Compound	Case	Theory	Remark	Result
the reaction Ru(tmm)(CO)3* → Ru(CH2C(CH)CH2)(CO)3* + H* on Ru(0001) precovered with 7.5 CO per nm²	1.59 nm² cell, tmm: trimethylenemethane	rev-vdW-DF2	this method missed its lab check on clean surfaces' barriers	activation barrier relative to the adsorbed reactant 0.42 eV; transition-state energy referenced to the vapour-phase reactant -2.29 eV; ΔΔE_TS (covered − clean, each vs. gas phase) 0.74 eV
elementary step Rh(1,3-cyclohexadiene)* → Rh(cyclo[CH<sub>2</sub>CHCHCHCHCH])* + H* over Rh(100)	chd: 1,3-cyclohexadiene	RPBE//rev-vdW-DF2	-	activation barrier relative to the adsorbed reactant 0.74 eV
dissociation of adsorbed HCOOH into adsorbed CHOH and O on N(CH<sub>3</sub>)<sub>2</sub>-precovered Mo(110) (4.5 N(CH<sub>3</sub>)<sub>2</sub> per nm²)	in-plane cell area 1.12 nm²	optB88-vdW//rev-vdW-DF2	the same calculation in rev-vdW-DF2 missed its lab check on clean surfaces' barriers; the layer rearranges into a higher form than its reference, and a lower one may exist	activation barrier relative to the adsorbed reactant 0.32 eV; reverse barrier height, E<sub>b</sub>,rev, from products at infinite separation on the surface 1.72 eV; ΔΔE_TS (covered − clean, each vs. gas phase) 0.61 eV
the reaction Ir(C2H4)2(Cp)* → Ir(C2H4)2* + (Cp)* on Ir(211) precovered with 7.7 NH per nm²	1.82 nm² cell	rev-vdW-DF2	this method missed its lab check on clean surfaces' barriers; an adsorbate's ring lies on the surface, and has nearly left its metal	activation barrier relative to the adsorbed reactant 0.20 eV